Calculated properties

## InGaZnO4 in the amorphous phase, O atom (bonded to 1 In, 1 Ga and 1 Zn; 1.95 Å from the defect) at an O vacancy holding two H (charge +2; as one H on metal and a hydroxyl; the missing O was bonded to 3 In and 1 Zn; nearest metals In at 1.8 Å, Zn at 2.0 Å, In at 2.4 Å, In at 2.6 Å and Ga at 3.5 Å)
r2SCAN results
remark: such values missed their lab check; a learned potential made the glass; includes a lasting rearrangement of the glass
C_Q(¹⁷O): 3.06 MHz
EFG tensor asymmetry: 0.64

## amorphous indium gallium zinc oxide with an atomic ratio of In:Ga:Zn = 2:1:1, O atom (bonded to 2 In and 1 Ga; 3.15 Å from the defect) at an O vacancy holding one H (charge -1; as H on metal; the missing O was bonded to 3 In and 1 Zn; nearest metals Zn at 1.9 Å, In at 2.2 Å, In at 2.2 Å, In at 2.8 Å and Zn at 3.5 Å)
LAK on r²SCAN geometries results
remark: such values missed their lab check; a learned potential made the glass; it may ionize in a larger cell; metals trap two of the electrons, and in HSE06 such forms are almost never as stable as charge +1
C_Q(¹⁷O): 4.67 MHz

## amorphous In-Zn oxide (In:Zn = 2:1), O atom (bonded to 4 In at 2.12 to 2.27 Å), defect-free, quenched sample 2
r2SCAN results
remark: such values missed their lab check; a learned potential made the glass
C_Q(¹⁷O): 1.63 MHz
EFG tensor asymmetry: 0.65

## amorphous indium gallium zinc oxide with an atomic ratio of In:Ga:Zn = 5:1:6, O atom (bonded to 1 In, 1 Ga and 1 Zn at 1.91 to 2.08 Å), defect-free, melt-quenched sample 2
r²SCAN with semicore states results
remark: such values missed their lab check; a learned potential made the glass
C_Q(¹⁷O): -3.39 MHz

## amorphous In-Ga oxide (In:Ga = 3:1), O atom (bonded to 2 In and 1 Ga; 2.89 Å from the defect) (the higher in coupling of 2 such) at an O vacancy holding one H (charge -1; as H on metal; the missing O was bonded to 1 In and 2 Ga; nearest metals Ga at 1.8 Å, In at 2.0 Å, Ga at 2.7 Å, Ga at 3.0 Å and Ga at 3.5 Å)
LAK on r²SCAN geometries results
remark: such values missed their lab check; a learned potential made the glass; it may ionize in a larger cell; metals trap two of the electrons, and in HSE06 such forms are almost never as stable as charge +1; the sign means little, as η is near 1
C_Q(¹⁷O): -4.39 MHz

## amorphous In-Ga-Zn oxide (In:Ga:Zn = 4:1:1), O atom (bonded to 4 In; 3.77 Å from the defect) at interstitial H (charge +1; as a hydroxyl; nearest metals In at 2.4 Å, In at 2.6 Å, In at 2.7 Å, Zn at 2.7 Å and In at 3.1 Å)
r2SCAN results
remark: such values missed their lab check; a learned potential made the glass
C_Q(¹⁷O): 3.60 MHz
EFG tensor asymmetry: 0.31

## amorphous In-Ga-Zn oxide (In:Ga:Zn = 1:1:4), O atom (bonded to 1 In and 3 Zn; 3.45 Å from the defect) at interstitial H (charge -1; as a hydroxyl; nearest metals In at 2.5 Å, Zn at 2.7 Å, Zn at 2.7 Å, Zn at 2.7 Å and Zn at 2.7 Å)
LAK on r²SCAN geometries results
remark: such values missed their lab check; a learned potential made the glass; metals trap two of the electrons, and in HSE06 such forms are almost never as stable as charge +1; includes a lasting rearrangement of the glass
C_Q(¹⁷O): -2.59 MHz

## amorphous gallium-zinc oxide (1:1 Ga:Zn), O atom (bonded to 1 Ga and 3 Zn; 3.87 Å from the defect) at interstitial H (charge -1; as H on metal; nearest metals Zn at 1.7 Å, Zn at 1.8 Å, Ga at 2.5 Å, Zn at 3.1 Å and Ga at 3.3 Å)
r2SCAN results
remark: such values missed their lab check; a learned potential made the glass; usually not the lowest form at this charge
C_Q(¹⁷O): -3.26 MHz
EFG tensor asymmetry: 0.80

## Ga2O3 in the amorphous phase, O atom (bonded to 4 Ga; 3.35 Å from the defect) at an O vacancy holding one H (charge +1; as H on metal; the missing O was bonded to 3 Ga; nearest metals Ga at 1.7 Å, Ga at 2.5 Å, Ga at 2.6 Å, Ga at 3.6 Å and Ga at 3.6 Å)
HSE06 on r²SCAN geometries results
remark: such values missed their lab check; a learned potential made the glass; includes a lasting rearrangement of the glass
C_Q(¹⁷O): 2.86 MHz

## amorphous In-Ga-Zn oxide (In:Ga:Zn = 1:1:2), O atom (bonded to 1 In and 2 Ga at 1.83 to 2.05 Å), defect-free, quenched sample 5
r²SCAN with semicore states results
remark: such values missed their lab check; a learned potential made the glass
C_Q(¹⁷O): 5.14 MHz

## In2O3 in the amorphous phase, O atom (bonded to 4 In at 2.10 to 2.22 Å), defect-free, melt-quenched sample 2
r2SCAN results
remark: such values missed their lab check; a learned potential made the glass
C_Q(¹⁷O): -0.91 MHz
EFG tensor asymmetry: 0.56

## amorphous indium gallium zinc oxide with an atomic ratio of In:Ga:Zn = 2:1:2, O atom (neighbours Zn at 1.94 Å (which has 3 O), In at 2.13 Å (4 O), In at 2.16 Å (5 O), In at 2.37 Å (5 O); 2.38 Å from the defect) at an O vacancy holding one H (charge +1; as H on metal; the missing O was bonded to 3 In and 1 Zn; nearest metals Zn at 1.8 Å, In at 2.2 Å, In at 2.4 Å, In at 2.6 Å and In at 3.2 Å)
r2SCAN results
remark: such values missed their lab check; a learned potential made the glass; the sign means little, as η is near 1
C_Q(¹⁷O): 1.54 MHz
EFG tensor asymmetry: 0.85

## amorphous indium gallium zinc oxide with an atomic ratio of In:Ga:Zn = 3:1:1, O atom (bonded to 3 In; 2.75 Å from the defect) at interstitial H (charge -1; as H on metal; nearest metals In at 1.8 Å, In at 2.2 Å, Ga at 2.6 Å, In at 2.8 Å and In at 3.4 Å)
r2SCAN results
remark: such values missed their lab check; a learned potential made the glass; usually not the lowest form at this charge; includes a lasting rearrangement of the glass
C_Q(¹⁷O): -2.36 MHz
EFG tensor asymmetry: 0.81

## amorphous indium gallium zinc oxide with an atomic ratio of In:Ga:Zn = 4:2:3, O atom (bonded to 2 In and 1 Ga at 1.88 to 2.22 Å), defect-free, melt-quenched sample 3
r²SCAN with semicore states results
remark: such values missed their lab check; a learned potential made the glass
C_Q(¹⁷O): 2.80 MHz

## amorphous indium-zinc oxide (1:1 In:Zn), O atom (bonded to 4 In; 3.49 Å from the defect) at interstitial H (charge +1; as a hydroxyl; nearest metals Zn at 2.3 Å, Zn at 2.5 Å, In at 2.7 Å, Zn at 2.7 Å and In at 2.9 Å)
LAK on r²SCAN geometries results
remark: such values missed their lab check; a learned potential made the glass; includes a lasting rearrangement of the glass
C_Q(¹⁷O): -0.76 MHz

## amorphous indium gallium zinc oxide with an atomic ratio of In:Ga:Zn = 1:2:1, O atom (bonded to 1 In, 2 Ga and 1 Zn; 2.40 Å from the defect) at an O vacancy holding two H (charge +2; as one H on metal and a hydroxyl; the missing O was bonded to 1 Ga and 3 Zn; nearest metals Zn at 1.8 Å, Zn at 1.9 Å, Zn at 2.1 Å, Ga at 2.4 Å and In at 3.4 Å)
HSE06 on r²SCAN geometries results
remark: such values missed their lab check; a learned potential made the glass
C_Q(¹⁷O): -3.24 MHz

## amorphous In-Ga-Zn oxide (In:Ga:Zn = 1:3:2), O atom (bonded to 1 In and 2 Ga; 3.35 Å from the defect) at an O vacancy holding one H (charge -1; as H on metal; the missing O was bonded to 2 In and 1 Ga; nearest metals In at 1.4 Å, In at 1.8 Å, Ga at 2.3 Å, Zn at 3.4 Å and Zn at 3.4 Å)
HSE06 on r²SCAN geometries results
remark: such values missed their lab check; a learned potential made the glass; metals trap two of the electrons, and in HSE06 such forms are almost never as stable as charge +1
C_Q(¹⁷O): 5.63 MHz